HSE06 on r2SCAN geometries predicts that an O atom (bonded to 4 Zn; 2.97 Å from the defect) at an O vacancy (charge +2; the missing O was bonded to 1 In, 1 Ga and 2 Zn; nearest metals Ga at 2.4 Å, In at 2.5 Å, Zn at 2.5 Å, Zn at 2.8 Å and Ga at 3.2 Å) in amorphous InGaZnO4 of low density (5.53 g/cm³) (remark: such values missed their lab check; a learned potential made the glass) has a quadrupole coupling C_Q of ¹⁷O of 2.95 MHz.